formula, symmetry, system, method, remark, result
interstitially incorporated V in amorphous WSi2, -, "inserted into the largest voids, then relaxed, average over sites", DFT-r2SCAN, a learned potential made the glass, Bader charge of V at the saddle point of the lowest-barrier hop 0.88 e; Bader volume of V at the saddle point of the lowest-barrier hop 10.9 Å^3; local magnetic moment of V at the transition state of the lowest-barrier jump 1.20 μ_B; minimum V–neighbour separation at the saddle point of the most facile hop 2.40 Å
TiN, "Fm-3m, #225", interstitial vanadium diffusion, DFT-r2SCAN, -, Bader charge of V in the lowest-energy configuration 0.94 e; V magnetic moment in the lowest-energy configuration 0 μ_B; ΔV_rel (ground state) 19.4 Å^3; shortest V-N distance in the lowest-energy state 1.88 Å; shortest V-Ti distance in the lowest-energy state 1.94 Å
Nb4N3, I4/mmm, "V migration by the vacancy mechanism, on Nb's site, paired with a vacancy of Nb", DFT-r2SCAN, -, Bader charge on V at the saddle point 1.32 e; magnetic moment of V at the transition state 1.43 μ_B; defect relaxation volume in the saddle-point configuration -5.3 Å^3; shortest V-N interatomic distance at the saddle point 2.13 Å; shortest V-Nb interatomic distance at the saddle point 2.77 Å
WN, "Pm-3m, #221", vanadium in an interstitial position, DFT-r2SCAN, -, V Bader charge 1.57 e; local magnetic moment on V 1.35 μ_B; V_rel 6.6 Å^3; d_min(V-N) 2.07 Å
NbB2, "P6/mmm, #191", interstitial vanadium diffusion, DFT-r2SCAN, -, Bader charge on V at the saddle point 0.57 e; magnetic moment of V at the transition state 0 μ_B; defect relaxation volume in the saddle-point configuration 19.7 Å^3; shortest V-B interatomic distance at the saddle point 2.00 Å; shortest V-Nb interatomic distance at the saddle point 2.08 Å
NbSi2, "P6222, #180", interstitial vanadium diffusion, DFT-r2SCAN, -, Bader charge of V in the lowest-energy configuration 0.16 e; V magnetic moment in the lowest-energy configuration 0 μ_B; ΔV_rel (ground state) 19.5 Å^3; shortest V-Si distance in the lowest-energy state 2.19 Å; shortest V-Nb distance in the lowest-energy state 2.55 Å
RuAl, "Pm-3m, #221", substitutional vanadium impurity at the Al site, DFT-r2SCAN, -, V Bader charge 1.23 e; local magnetic moment on V 0 μ_B; V_rel -0.1 Å^3; d_min(V-Ru) 2.57 Å; d_min(V-Al) 2.99 Å